formula & symmetry & theory & result \\
\hline
KCaMoCl$_{6}$ & P$\bar{3}$1c, No. 163 & r2SCAN+U+rVV10 & cell volume per atom 29 Å³ per atom \\
LaHo3S6 & P21/m & r2SCAN & electron effective mass 0.72 m0 \\